Simulation summary

At the BEEF-vdW level, Al3PtTiTa (P63mc) shows a density of states within about 0.4 eV of the Fermi energy of 0.721 states/eV per atom and a mixing energy relative to Ta2PtAl3 and Ti2PtAl3 in the P63/mmc structure of 17.00 meV/atom.